First-principles data

| crystal | space group | method | remark | ΔHf [eV/atom] |
|---|---|---|---|---|
| hafnium germanate (HfGeO4) | Pmn2_1, no. 31 | rev-vdW-DF2 | doubtful: it includes the strain energy of another functional's geometry | -2.73 |
| ZrNi4Sn | F-43m, no. 216 | MS-B86bl | - | -0.42 |
| TiW2Mo2C5 | P3m1, no. 156 | OFR2 | - | -0.27 |
| CdGa2GeO6 | P-3m1 | r²SCAN | doubtful: it includes the strain energy of another functional's geometry | -1.65 |